crystal	space group	case	theory	average outward relaxation of the first-neighbor shell around the defect [Å]	largest atomic shift in the host crystal [Å]
HfZrGe2O8	Pm	neutral O vacancy (site 6 of 8), 24-atom cell	r²SCAN	-0.019	0.541
GeSb2Se4	R3m	neutral point defect V_Sb (site 2 of 2), 28-atom host supercell	rev-vdW-DF2	-0.011	0.388
Mg3CdZn2S6 (magnesium cadmium zinc sulfide)	R3m	neutral point defect V_Zn (site 1 of 2), 48-atom host supercell	r²SCAN	0.153	0.254
CdHgZn2S4	Pm	neutral Zn-on-Cd antisite, 32-atom cell	HSE	-0.146	0.155
YMn2B2 (yttrium manganese boride)	I4/mmm	neutral point defect V_Mn, 25-atom host supercell	r²SCAN	0.174	0.176
FeCo3Al2 intermetallic	P4/mmm	neutral point defect V_Fe, 24-atom host supercell	r²SCAN	-0.030	0.040
Ca6Pd5Ag intermetallic	Cmmm	neutral point defect V_Pd (site 3 of 3), 36-atom host supercell	r²SCAN	0.027	0.051
Ba2InGa7 intermetallic	P-4m2	neutral point defect In_Ga (site 2 of 5), 30-atom host supercell	r²SCAN	0.098	0.099
TiPtPd intermetallic	Pnma	neutral point defect V_Pd, 24-atom host supercell	r²SCAN	-0.045	0.119
CdBiSb (cadmium bismuth antimonide)	P1	neutral point defect Bi_Cd (site 2 of 2), 36-atom host supercell	r²SCAN	0.109	0.261
Cd3ZnSe4	Pm	neutral Se vacancy (site 1 of 4), 32-atom cell	r²SCAN	-0.289	0.743
Ta3WMo8 intermetallic	P1	neutral point defect V_Mo (site 7 of 8), 24-atom host supercell	r²SCAN	-0.032	0.084